{"formula": "U(PO4)Cl", "sg": "Cmcm", "xc": "r2SCAN+U", "cv at 298 K [J/g·K]": 0.342}
{"formula": "CsAlO2 (cesium aluminate)", "sg": "Fd-3m", "xc": "r2SCAN", "cv at 298 K [J/g·K]": 0.397}
{"formula": "Hf2N2S", "sg": "Immm", "xc": "r2SCAN", "cv at 298 K [J/g·K]": 0.235}
{"formula": "CaSeO4 (calcium selenate)", "sg": "Cmce", "xc": "r2SCAN", "cv at 298 K [J/g·K]": 0.602}
{"formula": "Mg2SnGeN4", "sg": "Pmn21", "xc": "r2SCAN", "cv at 298 K [J/g·K]": 0.474}
{"formula": "K2NiF4-type rubidium tetrafluoromanganate(II)", "xc": "r2SCAN+U", "cv at 298 K [J/g·K]": 0.535}
{"formula": "Ba2MgBiAs", "sg": "Cmc21", "xc": "r2SCAN+rVV10", "cv at 298 K [J/g·K]": 0.208}
{"formula": "ZrRhAs", "sg": "F-43m", "xc": "r2SCAN", "cv at 298 K [J/g·K]": 0.261}